Simulation summary

M-phase (P21/c) ZrO₂ (110) film with 8 layers of metal ions and vacuum on both sides, with 3 H2O taken up on each face per 39 Å² cell
functional: r2SCAN+rVV10
remark: not checked against measurements
average Bader charge per cation in cation layer 1 from each surface, both sides averaged: 2.70 e
average Bader charge per cation in cation layer 2 from each surface, both sides averaged: 2.68 e
average Bader charge per cation in cation layer 3 from each surface, both sides averaged: 2.68 e
average Bader charge per cation in cation layer 4 from each surface, both sides averaged: 2.68 e

free-standing (0001) film of 5 cation layers cut from layered hexagonal (P63/mmc) ZnO, indexed on a 3.4 × 3.4 × 4.4 Å cell, bare
functional: r2SCAN+rVV10
remark: not checked against measurements
average Bader charge per cation in cation layer 1 from each surface, both sides averaged: 1.27 e
average Bader charge per cation in cation layer 2 from each surface, both sides averaged: 1.29 e
average Bader charge per cation in cation layer 3 from each surface, both sides averaged: 1.30 e

a free-standing (101) film of 4 cation layers cut from polar orthorhombic (Pca21) Hf0.5Zr0.5O2, polar axis c, Hf and Zr in alternate planes, with 1 × (OH⁻ added on the positive face and H⁺ added on the negative face) per 37 Å² cell
functional: r2SCAN+rVV10
remark: not checked against measurements
average cation Bader charge in cation layer 1 (counted from the positive polar surface): 2.61 e
average cation Bader charge in cation layer 2 (counted from the positive polar surface): 2.66 e
average cation Bader charge in cation layer 3 (counted from the positive polar surface): 2.67 e
average cation Bader charge in cation layer 4 (counted from the positive polar surface): 2.60 e

4-cation-layer unsupported (100) slab of anatase TiO₂ (space group I41/amd), bare
functional: r2SCAN+rVV10
remark: not checked against measurements
average Bader charge per cation in cation layer 1 from each surface, both sides averaged: 2.27 e
average Bader charge per cation in cation layer 2 from each surface, both sides averaged: 2.33 e

substrate-free HfO₂ film 6 cation layers thick, cut parallel to the (101) plane of the tetragonal P42/nmc crystal, indexed on a 3.6 × 3.6 × 5.2 Å cell, bare
functional: r2SCAN+rVV10
remark: not checked against measurements
average Bader charge per cation in cation layer 1 from each surface, both sides averaged: 2.67 e
average Bader charge per cation in cation layer 2 from each surface, both sides averaged: 2.68 e
average Bader charge per cation in cation layer 3 from each surface, both sides averaged: 2.68 e

a free-standing (010) film of 7 cation layers cut from θ (C2/m) Al2O3, indexed on a 11.8 × 2.9 × 5.6 Å cell, bare
functional: r2SCAN+rVV10
remark: not checked against measurements; it may have no barrier to the lower form; only metastable
average Bader charge per cation in cation layer 1 from each surface, both sides averaged: 2.48 e
average Bader charge per cation in cation layer 2 from each surface, both sides averaged: 2.49 e
average Bader charge per cation in cation layer 3 from each surface, both sides averaged: 2.51 e
average Bader charge per cation in cation layer 4 from each surface, both sides averaged: 2.50 e

free-standing wurtzite (P6_3mc) GaN(112̄0) slab with 10 cation layers, in-plane lattice relaxed, with areas as cut, bare
functional: r2SCAN+rVV10
remark: not checked against measurements
average Bader charge per cation in cation layer 1 from each surface, both sides averaged: 1.52 e
average Bader charge per cation in cation layer 2 from each surface, both sides averaged: 1.62 e
average Bader charge per cation in cation layer 3 from each surface, both sides averaged: 1.61 e
average Bader charge per cation in cation layer 4 from each surface, both sides averaged: 1.62 e
average Bader charge per cation in cation layer 5 from each surface, both sides averaged: 1.62 e

unsupported (0001) slab of corundum-type α-Ga₂O₃ (space group R3̄c) containing 5 cation layers, indexed on a 5.0 × 5.0 × 13.4 Å cell, bare
functional: r2SCAN+rVV10
remark: not checked against measurements
average Bader charge per cation in cation layer 1 from each surface, both sides averaged: 1.91 e
average Bader charge per cation in cation layer 2 from each surface, both sides averaged: 1.98 e
average Bader charge per cation in cation layer 3 from each surface, both sides averaged: 1.97 e

free-standing wurtzite (P6_3mc) AlN(101̄0) slab with 6 cation layers, at +2% biaxial strain, bare
functional: r2SCAN+rVV10
remark: not checked against measurements
average Bader charge per cation in cation layer 1 from each surface, both sides averaged: 2.39 e
average Bader charge per cation in cation layer 2 from each surface, both sides averaged: 2.41 e
average Bader charge per cation in cation layer 3 from each surface, both sides averaged: 2.41 e